Computed values

monoclinic HfO2(001)/amorphous SiO2 stack, Hf atom (bonded to 5 O at 2.07 to 2.31 Å and 1 Hf at 3.16 Å; 1.8 Å from the defect's centre; 1.6 Å into the monoclinic HfO2 from the interface) at an O vacancy (charge -1; spin moment 1 μB; 0.8 Å into the monoclinic HfO2 from the interface) in a stack by PBEsol ΔSCF on HSE06 geometries (remark: atoms' shifts narrowly missed their lab check; one small model of the interface; the frozen core made Hf's shifts 21% too large in test molecules) → initial-state part of the defect-induced Hf 4f BE shift (same atom, with vs. without the defect) -0.46 eV, final-state contribution to the Hf 4f core-level shift relative to the same atom without the defect -0.68 eV
a-HfO2 on monolayer WS2, Hf atom (bonded to 5 O at 1.99 to 2.18 Å and 1 Hf at 3.56 Å; 2.0 Å from the defect's centre; 5.1 Å into the amorphous HfO2 from the interface) at an O vacancy (charge +1; spin moment 1 μB; 3.2 Å into the amorphous HfO2 from the interface) in a stack by PBEsol ΔSCF on HSE06+D3(BJ) geometries (remark: atoms' shifts narrowly missed their lab check; one small model of the interface; the frozen core made Hf's shifts 21% too large in test molecules) → initial-state part of the defect-induced Hf 4f BE shift (same atom, with vs. without the defect) 0.49 eV, final-state contribution to the Hf 4f core-level shift relative to the same atom without the defect -0.28 eV